Computed values

PF2 adsorbed on Si-terminated hexagonal MoSi2(10-11) was studied in RPBE//rev-vdW-DF2 (remark: the same calculation in rev-vdW-DF2 missed its lab check; the surface itself rearranges), where its ΔEf (vs. HF(g), PH₃(g), H₂(g)) equals -1.17 eV.

Within HISS, a substitutional chlorine impurity (Cl_O) in amorphous In-Ga-Zn-O of composition In:Ga:Zn = 10:1:1 (at an O site originally bonded to Ga at 1.84 Å, In at 2.04 Å, In at 2.14 Å, Fermi level at the conduction band minimum, against ½Cl2 and ½O2) (remark: a learned potential made the glass; not checked against measurements; one site in one model; the ion has left its site, so it's more like an interstitial near a neutral vacancy; includes a lasting rearrangement of the glass) is found to have a ΔEf (charge -1) of 2.55 eV.

Within rev-vdW-DF2, the CH₂CH₂OH adsorbate on Ru(0001) precovered with ethylcyclopentadienyl at an areal density of 1.9 nm⁻² (1.59 nm² cell) (remark: this method missed its lab check on clean surfaces) is found to have a ΔEf (vs. CH₄(g), H₂O(g), H₂(g)) of 1.41 eV.

Within HISS, holes self-trapped as a peroxide in the +2 charge state in amorphous indium gallium oxide (In:Ga atomic ratio 1:1) (on atoms within a few Å of an O site at the top of the valence band, originally bonded to Ga at 1.85 Å, In at 2.02 Å, In at 2.22 Å, Fermi level at the conduction band minimum, against the perfect film) (remark: a learned potential made the glass; not checked against measurements, and a related check on crystals missed; one site in one model) is found to have a ΔEf (charge +2) of 3.40 eV.

an extra carbon atom in an interstitial position near the SiO₂/SiC(11̄00) boundary (4H polytype) (0.9 Å into the 4H-SiC from interface 1, bonded to 3 C at charge +2, bonded to 3 C + 1 Si at charge -4, Fermi level at the VBM of 4H-SiC, against graphite) was studied in HSE06 hybrid DFT (remark: one site in one model; includes a wider rearrangement of the stack; not checked against measurements), where its ΔEf, charge state +2 equals 1.28 eV.

Ti(N(CH3)2)2(NH2)Cl2 adsorbed on N/Ti-terminated TiN(100) was studied in optB88-vdW//rev-vdW-DF2 (remark: the same calculation in rev-vdW-DF2 missed its lab check), where its reaction energy of formation from solid titanium and the gases CH₄, NH₃, HCl and H₂ equals -4.66 eV.

Within optB88-vdW//rev-vdW-DF2, MoO₂(acac)/Mo(110) (acac: acetylacetonate) (remark: the same calculation in rev-vdW-DF2 missed its lab check) is found to have a formation energy taking Mo(s), CH₄(g), H₂O(g) and H₂(g) as the reference states of 0.27 eV.

an interstitial N2 molecule in amorphous In-Ga-Zn oxide (In:Ga:Zn = 4:2:3) (mean over sites beside voids, Fermi level at the conduction band minimum, against N2 gas) was studied in HSE06 hybrid DFT (remark: a learned potential made the glass; not checked against measurements; without dispersion), where its ΔEf (charge 0) equals 1.72 eV.

Ir(CH₂CHCH₂)₂ on CH₃C-precovered Ir(111) (3.7 CH₃C/nm²) (1.61 nm² cell) was studied in rev-vdW-DF2 (remark: this method missed its lab check on clean surfaces), where its formation energy (reference species: Ir(s), CH₄(g), H₂(g)) equals 5.40 eV.

Within DD-PBE0, F_i defect in amorphous In-Ga oxide, cation ratio In:Ga = 1:5 (at a site where it rests at charge -1 as a fluoride ion, with F bonded to Ga at 1.86 Å, Ga at 2.16 Å, Fermi level at the conduction band minimum, against ½F2) (remark: a learned potential made the glass; not checked against measurements; one site in one model) is found to have a ΔEf (charge -1) of -3.72 eV.

Within optB88-vdW//rev-vdW-DF2, CH₂CC* on mixed Ru/Si-terminated RuSi(110) (CsCl structure) (remark: the same calculation in rev-vdW-DF2 missed its lab check) is found to have a formation energy ΔEf with respect to gaseous CH₄ and H₂ of 4.25 eV.

atomic O coadsorbed with Cp on Rh(111) (Cp preadsorbed at 1.3 per nm²) (1.57 nm² cell) was studied in rev-vdW-DF2 (remark: this method missed its lab check on clean surfaces), where its formation energy ΔEf with respect to gaseous H₂O and H₂ equals 0.21 eV.

Al(CH₃CH(CH₂)CH₃)3F on Al/Ir-terminated IrAl(110) was studied in optB88-vdW//rev-vdW-DF2 (remark: the same calculation in rev-vdW-DF2 missed its lab check; a bond is so stretched that an adsorbate may be little more than its pieces), where its formation energy taking Al(s), CH₄(g), HF(g) and H₂(g) as the reference states equals 4.17 eV.

Within HSE06 hybrid DFT, a peroxide center from intrinsic hole trapping (q = +2) in amorphous indium-gallium-zinc oxide with a metal atom ratio of 4:1:1 (on atoms within a few Å of an O site at the top of the valence band, originally bonded to Zn at 1.98 Å, In at 2.05 Å, In at 2.13 Å, Fermi level at the conduction band minimum, against the perfect film) (remark: a learned potential made the glass; not checked against measurements, and a related check on crystals missed; one site in one model) is found to have a ΔEf (charge +2) of 2.43 eV.

N on O's site in amorphous InGaZnO4 (at an O site originally bonded to Ga at 1.86 Å, Zn at 1.97 Å, In at 2.21 Å, Fermi level at the conduction band minimum, against ½N2 and ½O2) was studied in r2SCAN meta-GGA (remark: a learned potential made the glass; not checked against measurements, and a related check on crystals missed; a single hole may be bound too weakly; one site in one model), where its ΔEf (charge 0) equals 4.71 eV.

Within HSE06 (relaxed in HSE06), a substitutional nitrogen impurity (N_O) in amorphous In-Ga-Zn-O of composition In:Ga:Zn = 2:3:1 (at an O site originally bonded to Ga at 1.86 Å, Zn at 2.05 Å, In at 2.10 Å, In at 2.30 Å, Fermi level at the conduction band minimum, against ½N2 and ½O2) (remark: a learned potential made the glass; not checked against measurements, and a related check on crystals missed; one site in one model) is found to have a ΔEf (charge +1) of 5.30 eV, a ΔEf (charge 0) of 5.02 eV and a ΔEf (charge -1) of 3.65 eV.